Calculated properties

ordered PbSe0.8Te0.2 (R-3m, No. 166) was studied in PET-OMat-S (machine-learned potential), where its lowest optical-branch frequency at the BZ center (negative for an imaginary mode) equals 18.70 cm-1.
Within PET-OMAD-S (machine-learned potential), Al1 Ga1 P1 Sb1 (R3m, No. 160) is found to have a lowest optical-branch frequency at the BZ center (negative for an imaginary mode) of 68.24 cm-1.
B1 Ga1 P2 (P3m1, No. 156) was studied in GGA-PBEsol, where its lowest optical-branch frequency at the BZ center (negative for an imaginary mode) equals 113.9 cm-1.
Within GGA-PBEsol, MnFe2Co (P4mm) is found to have a lowest optical-branch frequency at the BZ center (negative for an imaginary mode) of 206.1 cm-1.
Within PET-OMAD-S (machine-learned potential), TaWGe2Si2 (C2/m) is found to have a lowest optical-branch frequency at the BZ center (negative for an imaginary mode) of 133.1 cm-1.
Within PET-MAD-S 1.6 (machine-learned potential), C3 Nb1 Ta2 (P-3m1, No. 164) is found to have a lowest optical-branch frequency at the BZ center (negative for an imaginary mode) of 83.35 cm-1.
Ge2 Ni1 Ti1 (Pmn21, No. 31) was studied in MACE-MPA-0 (machine-learned potential), where its lowest optical-branch frequency at the BZ center (negative for an imaginary mode) equals 49.92 cm-1.
Ni2GeSi (Pmc21) was studied in GGA-PBE, where its lowest optical-branch frequency at the BZ center (negative for an imaginary mode) equals 119.4 cm-1.
Ni1 Pd1 Si2 (P21, No. 4) was studied in PET-OMat-S (machine-learned potential), where its lowest optical-branch frequency at the BZ center (negative for an imaginary mode) equals 76.53 cm-1.
ordered Cd0.5Zn0.5Cl2 (P2/m, No. 10) was studied in PET-OMat-S+D3(BJ) (machine-learned potential), where its lowest optical-branch frequency at the BZ center (negative for an imaginary mode) equals 53.58 cm-1.
Within PET-OMat-S (machine-learned potential), Co1 Mn2 Ni1 (P4/mmm, No. 123) is found to have a lowest optical-branch frequency at the BZ center (negative for an imaginary mode) of 182.9 cm-1.
Within LDA, Ge1 Sb2 Se1 Te3 (R3m, No. 160) is found to have a lowest optical-branch frequency at the BZ center (negative for an imaginary mode) of 42.86 cm-1.
In3Ga2P4As (R3m) was studied in GGA-PBE, where its lowest optical-branch frequency at the BZ center (negative for an imaginary mode) equals 37.19 cm-1.
Ge3 Si1 Sn2 (Imm2, No. 44) was studied in PET-OMAD-S (machine-learned potential), where its lowest optical-branch frequency at the BZ center (negative for an imaginary mode) equals 51.80 cm-1.
ordered Zr0.5Ti0.5Si (Pmc21, No. 26) was studied in GGA-PBEsol, where its lowest optical-branch frequency at the BZ center (negative for an imaginary mode) equals 144.4 cm-1.
Bi3 Sb1 Se2 Te4 (Cm, No. 8) was studied in PET-MAD-S 1.6 (machine-learned potential), where its lowest optical-branch frequency at the BZ center (negative for an imaginary mode) equals 34.48 cm-1.
Cd5 S2 Se2 Te1 (I-4m2, No. 119) was studied in MACE-MPA-0 (machine-learned potential), where its lowest optical-branch frequency at the BZ center (negative for an imaginary mode) equals 31.16 cm-1.
Within GGA-PBEsol, Hf1 S4 Sn1 (Pc, No. 7) is found to have a lowest optical-branch frequency at the BZ center (negative for an imaginary mode) of 67.91 cm-1.
As2 Ga4 In1 P3 (R3m, No. 160) was studied in GGA-PBE, where its lowest optical-branch frequency at the BZ center (negative for an imaginary mode) equals 37.54 cm-1.
Within PET-MAD-S 1.6 (machine-learned potential), As3 N1 Si3 (P63/m, No. 176) is found to have a lowest optical-branch frequency at the BZ center (negative for an imaginary mode) of 62.42 cm-1.
In3 Ni1 Pd1 (P3m1, No. 156) was studied in GGA-PBEsol, where its lowest optical-branch frequency at the BZ center (negative for an imaginary mode) equals 96.12 cm-1.
Within LDA, Bi1 I6 Y1 (R3, No. 146) is found to have a lowest optical-branch frequency at the BZ center (negative for an imaginary mode) of 36.48 cm-1.
Within PET-OMat-S (machine-learned potential), Cl3 In4 N3 (Cm, No. 8) is found to have a lowest optical-branch frequency at the BZ center (negative for an imaginary mode) of 38.25 cm-1.
Pb3 S1 Se1 Te1 (I4mm, No. 107) was studied in SevenNet-l3i5 (machine-learned potential), where its lowest optical-branch frequency at the BZ center (negative for an imaginary mode) equals -37.00 cm-1.